DFT results

β-Si3N4(0001) with 6.0 Cl and 6.0 NH per nm², recoil ejection of NH from the surface, COM kick to NH along the outward normal, 2 N-Si bonds to slab, group's N at depth 1.88 Å from topmost atom, A_cell = 1.50 nm², T = 0 K; r²SCAN; mean length of its N-Si bonds to the surface (before the kick): 1.69 Å; N-H bond length within the group (before the kick): 1.01 Å; Q_Bader(group) before recoil: -1.53 e; Bader charge on the kicked N atom before the kick: -2.01 e; mean partial charge from Bader analysis on the silicon attached to it before momentum transfer: 3.06 e